Simulation summary

According to r²SCAN+rVV10 with HSE06 band edges, I4/mmm Sm2O2Te(103) on F-43m AlSb(110) (remark: 4f levels left out) has a valence band offset ΔE$_{v}$ (positive if lower in the substrate) of -1.14 eV and a conduction band offset ΔE$_{c}$ (positive if lower in the substrate) of -0.67 eV.

According to r²SCAN+rVV10, tetragonal CuMnAs(100) deposited on cubic ZrO$_{2}$(111) (remark: this method failed a lab check: work of separation) has a work of separation per unit area of 1.30 J/m^2.

At the r²SCAN+rVV10 level, TiN(001) on LiTaO3(10−10) (lithium niobate structure) shows an interfacial spacing d of 1.80 Å.

According to r²SCAN with HSE06 band edges, a Hf$_{2}$Si/Si(001) Schottky contact, with Au segregated at the interface (remark: this method failed its lab check) has a Schottky barrier Φ$_{n}$ of 0.41 eV and a Schottky barrier Φ$_{p}$ of 0.71 eV.

According to r²SCAN+rVV10 with HSE06 band edges, P21/c La2SiO5(10-1) on Fm-3m BaO(100) has a valence band offset ΔE$_{v}$ (positive if lower in the substrate) of -1.37 eV and a conduction band offset ΔE$_{c}$ (positive if lower in the substrate) of 1.65 eV.

According to r²SCAN+rVV10 with HSE06 band edges, monolayer SnS on ZrN(100) (remark: this method failed a lab check: a barrier's change between two contacts, against spectra) has a Schottky barrier Φ$_{n}$ of 0.186 eV and a Schottky barrier Φ$_{p}$ of 1.952 eV.

According to r²SCAN+rVV10, orthorhombic HfSi(001) deposited on monoclinic Gd$_{3}$BiO$_{3}$(001) has a closest atomic contact across the interface of 2.15 Å and an interfacial dipole of 1.43 eV.

According to r²SCAN+rVV10, Pnma PtSi(101) on R-3m Pt2Te3(0001) has a work of separation per unit area of 1.09 J/m^2, a closest atomic contact across the interface of 2.66 Å and a work function difference (film minus the substrate) of 0.41 eV.